formula & symmetry & system & theory & result \\
\hline
IrBeB3 & Pmn21 & - & HSE06 & volume 8.2 Å³/atom \\
CdI2-type MgI2 & - & - & r2SCAN+rVV10 & net magnetic moment 0.00 μB/atom \\
tetragonal TlInSe2 & I4/mcm & temperature: 600, bands: hse06, carriers: electrons, doping: 19 & strained cells' levels (r2SCAN, without spin-orbit coupling) & electrons' deformation potential 4.0 eV \\
ZnInAl3As4Se & R3m & - & HSE06 & computed band gap 1.51 eV \\